1. orthorhombic LaOS in Cmce, (311) surface plane, O2S-terminated, with La4S2 beneath: DFT (r2SCAN) surface energy 0.70 J m⁻²
2. monoclinic V4BaO9 in P2/c, (100) surface plane, terminated by half a layer of Ba, with O beneath: r2SCAN+U surface energy 0.54 J m⁻²
3. orthorhombic TaLiO3 in Pnma, (001) surface plane, terminated by O (out of 3 O), with half a layer of Li, Ta, 3 O, 2 O (out of 3 O) and Ta beneath: DFT (r2SCAN) surface energy 0.91 J m⁻²
4. ullmannite-type IrSbSe, (210) surface plane, Sb-terminated, with Ir beneath: DFT (r2SCAN) surface energy 1.44 J m⁻²
5. rhombohedral Y8C3O in R-3m, (0001) surface plane, terminated by 4 Y, with C3O beneath: r2SCAN+rVV10 surface energy 1.13 J m⁻²
6. monoclinic TiZrCa2N4 in P2/m, (31-1) surface plane, TiZrCa2N4-terminated, with TiZrCa2N4 beneath: DFT (r2SCAN) surface energy 1.74 J m⁻²
7. orthorhombic CrYS3 in Pnma, (010) surface plane, terminated by half a layer of Cr, with S beneath: DFT (r2SCAN) surface energy 1.07 J m⁻²
8. Ca2Au3GaAl4 in P-4m2, (112) surface, ending in AuAl over Ca2AuGaAl2: DFT (r2SCAN) surface energy 0.94 J m⁻²
9. kappa-Al2O3, (010) surface plane, O-terminated, with half a layer of O and Al beneath: DFT (r2SCAN) surface energy 1.92 J m⁻² [experiment: Al2O3 (phase not stated): mean surface energy 0.9 J/m²]
10. CrO3 in Ama2, (010) surface, ending in O over O: r2SCAN+rVV10 surface energy 0.19 J m⁻²
11. TiTaO4 in Cmmm, (010) surface, ending in O over TiTaO2: DFT (r2SCAN) surface energy 0.61 J m⁻²
12. GdFeO3-type RhBiO3, (100) surface plane, terminated by 2 O, with Bi beneath: DFT (r2SCAN) surface energy 1.04 J m⁻²
13. PNF2 in Cmc21, (100) surface, ending in F over PN: r2SCAN+rVV10 surface energy 0.11 J m⁻²
14. monoclinic TiBa2S4 in P2_1/m, (010) surface plane, S-terminated, with Ba2TiS2 beneath: r2SCAN+rVV10 surface energy 0.46 J m⁻²
15. orthorhombic DySI in Pmmn, (001) surface plane, I-terminated, with Dy beneath: r2SCAN+rVV10 surface energy 0.10 J m⁻²
16. Pt5GaP in P4/mmm, (100) surface, ending in half a plane of Pt2Ga over Pt3P: DFT (r2SCAN) surface energy 1.69 J m⁻²
17. triclinic W2CuDyO8 in P-1, (100) surface plane, terminated by half a layer of CuO2, with O beneath: DFT (r2SCAN) surface energy 0.62 J m⁻²
18. monoclinic Ni2Ba2ClF7 in P2_1/m, (001) surface plane, Cl-terminated, with Ba beneath: r2SCAN+U surface energy 0.54 J m⁻²
19. Rb2PuCl5 in Pnma, (100) surface, ending in Cl over Cl and 2 Rb: r2SCAN+rVV10 surface energy 0.29 J m⁻²
20. rhombohedral MnSrF6 in R-3m, (10-10) surface plane, F-terminated, with 2 F and SrMn beneath: r2SCAN+U surface energy 0.34 J m⁻²
21. InGaBi2 in I-42d, (110) surface, ending in Bi over InGa: r2SCAN+rVV10 surface energy 0.47 J m⁻²
22. orthorhombic CuYLaSi3 in Fmmm, (001) surface plane, terminated by half a layer of La, with 2 Si beneath: DFT (r2SCAN) surface energy 1.49 J m⁻²
23. hexagonal Co2Pr2I in P6_3/mmc, (10-10) surface plane, terminated by half a layer of Pr, with Co2I beneath: r2SCAN+rVV10 surface energy 1.28 J m⁻²
24. rhombohedral CeB2C in R-3m, (10-11) surface plane, terminated by half a layer of B2C, with Ce beneath: DFT (r2SCAN) surface energy 1.83 J m⁻²
25. hexagonal Y5Ge3O in P6_3/mcm, (0001) surface plane, terminated by half a layer of Y2O, with Y3Ge3 beneath: DFT (r2SCAN) surface energy 1.19 J m⁻²
26. orthorhombic MgBa4Si2N6 in Fddd, (011) surface plane, Ba-terminated, with Ba and N beneath: DFT (r2SCAN) surface energy 0.59 J m⁻²
27. CrRh2Se4 in C2/m, (20-1) surface, ending in Se over Rh, Se and Cr: DFT (r2SCAN) surface energy 0.40 J m⁻²
28. monoclinic Ca6Se5S in C2/m, (10-1) surface plane, Ca6Se5S-terminated, with Ca6Se5S beneath: r2SCAN+rVV10 surface energy 0.57 J m⁻²
29. orthorhombic IrTiP in Pnma, (100) surface plane, Ti-terminated, with Ir beneath: DFT (r2SCAN) surface energy 2.28 J m⁻²
30. HfTi3N4 in Pm-3m, (110) surface, ending in half a plane of Ti2N2 over HfTiN2: DFT (r2SCAN) surface energy 2.21 J m⁻²
31. Ba3Ru2IrO9 in R-3m, (01-12) surface, ending in half a plane of O over BaO: DFT (r2SCAN) surface energy 1.04 J m⁻²
32. BaIr2B2 in I4/mmm, (103) surface, ending in half a plane of Ba over B: DFT (r2SCAN) surface energy 1.44 J m⁻²